First-principles data

FeSi-type rhodium monosilicide, As_{Si}, site fraction 1/16 / DFT (PBEsol) (remark: doubtful: it includes the strain energy of another functional's geometry) / ΔE_sub 1.58 eV